Computed values

Compound & Symmetry & Case & Theory & Remark & Result \\
\hline
NbVF6 & Fm-3m & Hf substituting for Nb, 1 in 4 & r2SCAN+rVV10 & not the ground state & substitutional energy -4.36 eV \\
lanthanum copper phosphide (LaCu2P2) & P-3m1 & (10-11)-oriented surface, t_film = 12.1 Å & DFT-PBEsol & - & surface energy γ 0.68 J/m^2 \\
HfPt4S4Se6 & Cm & sheet, 1 layer & r2SCAN+D3(BJ) & - & mean NN distance 2.453 angstrom; vertical distance between the top and bottom atoms 3.266 angstrom; unit cell dimension a 3.640 angstrom; b lattice parameter 30.82 angstrom \\
V4O2HF7 & P1 & - & DFT-r2SCAN & doubtful: two programs disagree under PBEsol & hole conductivity effective mass (directional harmonic mean) 7.316 m_0 \\